First-principles data

- gas-phase reaction CH3C(O)OH + SiH(NH2)3 → H2 + Si(NH2)3(OC(O)(CH3)), second reactant: a molecular model of a hydride on nitride; surface modeled: silicon nitride: PW6B95-D3(BJ)//ωB97X-D3(BJ) (remark: not checked against measurements) enthalpic barrier at 298 K from infinitely separated reactants along the singlet reaction path 68.6 kJ/mol
- gas-phase reaction SiMe3(NHEt) → SiHMe3 + HN=CHMe: CCSD(T)//PBE0-D3(BJ) (remark: not checked against measurements) Δ‡H at 298 K (one step) 330.0 kJ/mol
- the gas-phase reaction Ru(cyclo[CHCHCHCHN])(EtCp) + Si(NH2)4 → Ru(NHSi(NH2)3)(EtCp) + cyclo[CHCHCHCHNH], second reactant: a molecular model of an amino group; surface modeled: silicon nitride: ωB97M-V//ωB97X-D3(BJ) (remark: not checked against measurements; the saddle lies below the separated products; another of the model's groups binds in the highest saddle, which may lie too low) enthalpic barrier at 298 K from infinitely separated reactants along the singlet reaction path 92.3 kJ/mol
- gas-phase reaction Sc(Me-amd)Cp2 → Sc(CH3NC(CH2)NCH3)Cp + CpH, Me-amd: N,N'-dimethylacetamidinate: ωB97M(2)//PBE0-D3(BJ) (remark: the same calculation in ωB97M-V missed its lab check on main-group barriers; the saddle lies below the separated products) one-step enthalpy of activation, 298 K 237.7 kJ/mol
- gas-phase reaction GeH3(OiPr) → GeH2 + iPrOH: r2SCAN-D4//PBE0-D3(BJ) (remark: not checked against measurements) Δ‡H at 298 K (one step) 212.1 kJ/mol
- gas-phase reaction In(NEtMe)3 + H2S → In(NEtMe)2(SH) + HNEtMe: ωB97M(2)//ωB97M-V (remark: not checked against measurements; the reactants first form a complex; the barrier from the reactants' complex may be much higher) ΔH^‡ at 298 K for one step, referenced to isolated reactants -31.0 kJ/mol
- vapor-phase exchange reaction of ZrCl4 with SiH3N(CH3)2 yielding Zr(N(CH3)2)Cl3 and SiH3Cl: ωB97M-V//ωB97X-D3(BJ) (remark: not checked against measurements) enthalpic barrier at 298 K from infinitely separated reactants along the singlet reaction path 20.4 kJ/mol
- gas-phase reaction Hf(MeCp)(OiPr)3 → Hf(MeCp)H(OiPr)2 + Me2CO: r2SCAN-D4//PBE0-D3(BJ) (remark: not checked against measurements; the saddle lies below the separated products) Δ‡H at 298 K (one step) 189.3 kJ/mol
- gas-phase reaction Ti(C5Me5)(OMe)3 + HF → TiF(OMe)3 + C5Me5H: PBE0-D3(BJ) (remark: not checked against measurements; the barrier from the reactants' complex may be much higher) ΔH^‡ at 298 K for one step, referenced to isolated reactants 68.7 kJ/mol, S(TS) − ΣS(separated reactants) at 298 K and 1 bar, one step -143 J/(mol K)
- gas-phase reaction BH2(OMe) → BH + MeOH: ωB97M(2)//PBE0-D3(BJ) (remark: not checked against measurements; the saddle lies below the separated products) Δ‡H at 298 K (one step) 463.3 kJ/mol
- the gas-phase reaction Al(C2H5)Cl2 → AlHCl2 + C2H4: rev-vdW-DF2//PBE0-D3(BJ) (remark: the same calculation in ωB97M-V missed its lab check on main-group barriers) one-step enthalpy of activation, 298 K 135.9 kJ/mol
- gas-phase reaction CH3NCHC(CH2)OH → CH3NCHCCH + H2O: RPBE//PBE0-D3(BJ) (remark: the same calculation in ωB97M-V missed its lab check on main-group barriers) one-step enthalpy of activation, 298 K 323.5 kJ/mol
- gas-phase reaction HfCpCl3 + Si(NH2)4 → Hf(NH2)CpCl2 + SiCl(NH2)3, second reactant: a molecular model of an amino group; surface modeled: silicon nitride: PW6B95-D3(BJ)//ωB97X-D3(BJ) (remark: not checked against measurements; the saddle lies below the separated products; another of the model's groups binds in the highest saddle, which may lie too low) enthalpic barrier at 298 K from infinitely separated reactants along the singlet reaction path -25.5 kJ/mol
- gas-phase reaction ZnEtCl → ZnHCl + C2H4: ωB97M(2)//PBE0-D3(BJ) (remark: not checked against measurements) Δ‡H at 298 K (one step) 219.6 kJ/mol
- the gas-phase reaction TiEt4 + H2S → TiEt3(SH) + C2H6: r2SCAN-D4//PBE0-D3(BJ) (remark: not checked against measurements; the barrier from the reactants' complex may be much higher) ΔH^‡ at 298 K for one step, referenced to isolated reactants 14.1 kJ/mol
- the gas-phase reaction Zn(OMe)2 → ZnH(OMe) + HCHO: r2SCAN-D4//PBE0-D3(BJ) (remark: not checked against measurements) Δ‡H at 298 K (one step) 142.9 kJ/mol